First-principles data

crystal; symmetry; system; theory; remark; result
monoclinic gallium(III) oxide; -; Sb_Ga center, Ga site, CN = 6 (O), d_avg = 2.00 Å, M = 1 μB (q = +1), 0 μB (q = 0); r²SCAN; "one charge is never the lowest (negative U); such energies were too low in their lab check"; vertical photoionisation energy for electron release from charge state 0 1.60 eV
cubic indium(III) oxide; -; (V_O–N_O) defect complex, M_tot = 1 μ_B at q = +2, M_tot = 0 μ_B at q = +1, metastable state at q = +2; HSE06; "one charge is never the lowest (negative U); the host also self-traps holes; such energies were too low in their lab check"; vertical excitation energy from the VBM to the defect level, initial charge state +2 1.99 eV
m-hafnia; -; (Ta_Hf–N_O) defect complex, O site, CN = 3 (Hf), d_avg = 2.08 Å, M = 0 μB (q = +2), 1 μB (q = +1); HSE06; "one charge is never the lowest (negative U); a lower electronic state was found; the host also self-traps holes; such energies were too low in their lab check"; vertical excitation energy from the VBM to the defect level, initial charge state +2 5.18 eV
HZO; Pc; (V_O–Si_Hf) defect complex, O site, 2 Hf + 1 Zr neighbours at a mean 2.11 Å, net moment 0 μB at charge 0 and 1 μB at charge -1, metastable form at charge -1; HSE06; "it has rearranged away from the named sites; such energies were too low in their lab check"; vertical photoionisation energy for electron release from charge state -1 1.44 eV
alpha-Al2O3; R-3c; W on Al's site, net spin 0 μB at charge -3 and 1 μB at charge -4; r²SCAN; "one charge is never the lowest (negative U); a lower electronic state was found; an unsure charge correction; a lower state was found; such energies were too low in their lab check"; "vertical photoionisation energy for electron release from charge state -4 2.35 eV; vertical transition energy for radiative hole capture, initial charge state -4 4.80 eV"